First-principles data

Cu3LuS3 in No. 148 by r²SCAN -> Cu–S nearest-neighbor distance 2.30 Å, Lu–S nearest-neighbor distance 2.69 Å
Ba2Sr3Ga5Sn in P-6m2 by r²SCAN -> Ga–Ga nearest-neighbor distance 2.65 Å, Sr–Ga nearest-neighbor distance 3.38 Å, Sr–Sn nearest-neighbor distance 3.38 Å, Ba–Ga nearest-neighbor distance 3.57 Å
KSO2Br in No. 59 by r2SCAN+rVV10 -> S–O nearest-neighbor distance 1.47 Å, S–Br nearest-neighbor distance 2.84 Å, K–O nearest-neighbor distance 2.85 Å
Mn2CeGeN in No. 63 by r²SCAN -> Mn–N nearest-neighbor distance 1.91 Å, Mn–Ge nearest-neighbor distance 2.53 Å, Ce–N nearest-neighbor distance 2.70 Å